crystal  space group  system  theory  result  observed
Ni1 P2 S6 Zn1  P21/c  (001) face  r2SCAN+rVV10  E_vac − E_VBM 6.45 eV  -
Zr3Si2S  Pmmn  (001) surface, slab: large  BEEF-vdW, on RPBE's structures  O adsorption energy (BEEF-vdW) -0.54 eV  -
Bi7 O24 Sb1 Si6  R3  -  HSE06  volume 14.6 Å³/atom  -
Cl2 Hg2 O1  P-1  -  HSE06  theoretical electronic band gap 2.74 eV  -
Ga2 Ge1 O5  Pnma  -  HSE06  theoretical direct gap E_g^dir 4.37 eV; ρ 5.07 g/cc; energy above the lowest-energy combination of other phases 17 meV/atom  Ga2 Ge1 O5 (Pnnm): density 4.98 g/cm³
Co1 Mn3 V4  Im-3m  -  r2SCAN  bulk modulus B 56 GPa  -
A15 Nb3Sb  -  -  r2SCAN  E_form -0.36 eV/atom  -
Rb2LaThO3N  Pbcm  -  r2SCAN+rVV10  total magnetic moment per atom 0.00 μB/atom  -
Cu1 Mg4 Y1  Cmmm  (110) face  r2SCAN  WF 3.50 eV  -
Mg12Zn3GeSe16  I-43m  (310) surface  r2SCAN  surface energy γ 0.73 J m⁻²  -
In1 S2 Sb2 Se4 Zn1  P21/m  -  r2SCAN+rVV10  volume 25.6 Å³/atom  -
rock-salt ScN  Fm-3m  (100) surface  r2SCAN+rVV10  surface energy γ 1.59 J m⁻²  -